a-InGaZnO (In:Ga:Zn = 2:3:1), Ga atom (neighbours O at 1.81, 1.87 and 1.87 Å; H at 1.60 Å; nearest metal Zn at 3.04 Å; 1.6 Å from the defect) at an O vacancy holding two H (charge +2; as one H on metal and a hydroxyl; the missing O was bonded to 2 In, 1 Ga and 1 Zn; nearest metals Ga at 1.8 Å, In at 2.2 Å, Zn at 2.5 Å, In at 2.5 Å and In at 3.6 Å) | LAK ΔSCF on r2SCAN geometries (remark: not checked against measurements; a learned potential made the glass; without the cell's charged background, about 0.2 eV higher per unit of positive charge) | Ga 2p BE shift vs. mean Ga BE of the defect-free film: 0.16 eV
5-layer stack of WS2 in AbA CaC AcA CaC AcA stacking, sites lettered from the bottom, anions in capitals | r2SCAN+rVV10 | interlayer distance between the facing atomic planes of layers 1 and 2 from the bottom: 3.126 Å | interlayer distance between the facing atomic planes of layers 2 and 3 from the bottom: 3.124 Å | interlayer distance between the facing atomic planes of layers 3 and 4 from the bottom: 3.124 Å | interlayer distance between the facing atomic planes of layers 4 and 5 from the bottom: 3.133 Å
breaking of the silicon–silicon bond in SiH2(OH)-Si(GeH3)3 (a molecular model of SiGe) by the HF2⁻ ion in water, 3 further explicit waters, etchant at 1 mol/L, associative path | PBE0-D3(BJ)/SMD//B3LYP-D4 (remark: this method missed its lab check) | Δ‡G at 25 °C (greatest increase from the reactants or any preceding local minimum): 60.1 kJ mol⁻¹ | log10 of the per-bond transition state theory rate in s⁻¹ at 25 °C in 1 M etchant: 2.3
Al (space group Fm-3m), Al-site Ru impurity at the 60° dislocation (b = 1/2⟨110⟩), Burgers vector 1/2⟨110⟩, line along ⟨110⟩, glide plane (111), one defect per 8.5 Å of line | RPBE on PBEsol geometries (remark: the same calculation in r2SCAN missed its lab check) | segregation energy to the dislocation, sign chosen so that positive means attraction: 0.24 eV